First-principles data

GaAl2PSb2 [Imm2] by N12-SX → calculated direct band gap 1.433 eV
Cd2ZnS2Te [Imm2], (100) surface, 4.1 Å film by MACE-MPA-0 (machine-learned potential) → surface energy σ 0.2 J m-2
Ti2Fe3Sb2 [R3m], As substituting for Sb (13-fold site), 1 in 8 by r2SCAN → a-axis lattice constant 4.161 Å, lattice constant c 20.32 Å, average nearest-neighbor distance at the 13-coordinate dopant site 2.691 Å, volumetric strain based on volume per atom -1.575 %
TiNi4Al5 [P4/mmm] by MEAM (force field) (remark: doubtful: it relaxed to a cell whose proportions differ from the given one's by over 8%) → V/N 13 Å³ per atom
HfTi2N [Cmmm], (100) surface, 9.1 Å film by r2SCAN → surface energy σ 2.1 J m-2
SnZrCl6 [R-3], neutral zirconium vacancy, 32-atom cell by PBEsol (remark: doubtful: the moment doesn't fit the electron count, so bands are partly filled on this k-mesh) → total spin magnetic moment of the cell 0.534 Bohr magnetons, maximum spin magnetic moment on a single atom 0.104 Bohr magnetons
NdCo2P2 [I4/mmm], (101) surface, 3.5 Å film by PBEsol+DMFT → maximum long-time d-shell magnetic moment in the paramagnetic phase 0.382 Bohr magnetons, highest instantaneous on-site magnetic moment of the d electrons 1.416 Bohr magnetons, ratio of the quasiparticle effective mass to the band mass 1.617
PtTeCl2 [P-1] by vdW-DF2 → calculated E_g 1.0 eV
ZrRh [Cmcm] by rVV10 (remark: doubtful: it includes the strain energy of another functional's geometry) → E_f -0.8 eV/atom
BaSrCa2Sb2O [Imm2] by HSE06 → ρ_calc 4.479 g/cm^3, mean NN distance 2.799 Å, a-axis lattice constant 4.841 Å, cell parameter along the b axis 4.913 Å, lattice constant c 17.61 Å, mean nearest-neighbour distance of Sr 2.484 Å
Co3Ga2Al [P4/mmm], neutral oxygen interstitial, 24-atom cell, from the pure elements by BEEF-vdW (remark: doubtful: it includes the strain energy of another functional's geometry) → defect formation enthalpy ΔH_f 0.9 eV
MgPt6Al [P4/mmm], neutral platinum on the aluminum site, 32-atom cell by MS-PBEl → density of states N(E) averaged over approximately E_F ± 0.4 eV 0.784 states/eV per atom
Ni2Al2Se5 [P-3m1] by r²SCAN+rVV10 (remark: not the ground state; doubtful) → density of states N(E) averaged over approximately E_F ± 0.2 eV 0.382 states/eV per atom
CdGeN2 (cadmium germanium nitride) [I-42d], (110) facet, 8.6 Å film by vdW-DF-C09 → E_vac − E_CBM 4.6 eV
NiPtO3 [R-3], (11-20) facet, 10.3 Å film by r²SCAN+rVV10 (remark: not the ground state; doubtful: the run may have ended in a false, metastable or unconverged electronic or spin state) → net magnetic moment μ 0.4 μB per atom
MgY3Pd2CuAl2 [Amm2], (110) facet, 5.7 Å film by PET-MAD-S 1.6 (machine-learned potential) → surface energy σ 1.5 J m-2
BaAl2S4, (100) film, about 8 Å thick (on the ordered crystal's own axes), with Te for the outermost S by HISS → calculated E_g 3.7 eV
Y5SiSe5 [C2/m], (010) facet, 8.5 Å film by r2SCAN → surface energy σ 0.6 J m-2
InGa3Al2N6 [P31m], (10-10) facet, 9.6 Å film by LDA → IP 6.3 eV
Sr4Ca2Pt3Li3 [P1] by PBEsol → V/N 30 Å³ per atom
CaLaPt4 [F-43m], neutral calcium vacancy, 24-atom cell by HSE06 → density of states N(E) averaged over approximately E_F ± 0.4 eV 0.507 states/eV per atom
Ca2Sc2Sb2P [I4/mmm] by PBEsol → E_f -1.1 eV/atom
YAuAgAl [F-43m] by r2SCAN → density of states N(E) averaged over approximately E_F ± 0.2 eV 0.357 states/eV per atom, mean magnitude of the group velocity on the Fermi surface 7.251 10⁵ m/s
RuIr7 [Fm-3m] by r2SCAN → density of states N(E) averaged over approximately E_F ± 0.4 eV 0.913 states/eV per atom
Ti4AgAu5 [Cmmm] by PBEsol (remark: doubtful: the cell and its end members may not have kept one structure) → ΔH_mix relative to Ti2Au3 (I4/mmm) and Ti2Ag3 (I4/mmm) -5.792 meV/atom
AgHg2TlS4 [I-42m], bismuth atom occupying a mercury lattice site, 12.5% Bi by HSE06 → calculated maximum gap around the Fermi energy 0.709 eV, calculated gap between the highest occupied and lowest unoccupied levels 0.000 eV
cubic silver metaniobate by evGW0@r²SCAN → calculated E_g 2.7 eV [experimental value: AgNbO3 (phase not stated): band gap = 2.9 eV]
Sc8Se3S4 [C2/m], neutral selenium self-interstitial, 30-atom cell, from the pure elements by PBEsol → defect formation enthalpy ΔH_f -3.4 eV
SrCoGe2 [R-3m] by HSE06 → net magnetic moment μ 0.3 μB per atom
CuIrS2 [R-3m], (11-20) facet, 10.7 Å film by OFR2 → E_vac − E_CBM 4.8 eV
Sc3Pt2Au [P4/mmm], neutral platinum vacancy, 24-atom cell by OFR2 (remark: doubtful: the average over energy may be far from the value at the Fermi level itself, and can even change the other way) → density of states N(E) averaged over approximately E_F ± 0.4 eV 0.684 states/eV per atom
Heusler Co2MnGa [Fm-3m] by WC → net magnetic moment μ 1.0 μB per atom [experimental value: saturation moment per atom = 1.02 μB]